First-principles data

Y6In2O (Fm-3m) by MACE-MPA-0 (machine-learned potential) → E$_{form}$ -0.92 eV per atom